Simulation summary

Q: What does DFT (PBE) give for Zn2SSe (space group R-3m)?
A: The cell volume per atom is 17.9 Å³/atom.